formula; symmetry; functional; remark; top optical phonon [cm⁻¹]
In4S2Se3Te; Pm; rVV10; without LO-TO splitting; 275
LaAg3In2; P63/mmc; PET-OMAD-S (machine-learned potential); without LO-TO splitting; 139
tetragonal RuRh2Pt; I4/mmm, no. 139; PBEsol; without LO-TO splitting; 217
rhombohedral ordered Cd0.6Hg0.2Zn0.2S; R3m, no. 160; Stillinger-Weber (force field); without LO-TO splitting; 441
KNaC2; Pnma; PET-OMAD-S (machine-learned potential); without LO-TO splitting; 1851
orthorhombic Ca2In3; Fdd2, no. 43; PBEsol; without LO-TO splitting; 177
tetragonal NbVCo2; P4/mmm, no. 123; PET-OMat-S (machine-learned potential); without LO-TO splitting; 263
trigonal SrAu2AgZn2; P-3m1, no. 164; PBEsol; without LO-TO splitting; 179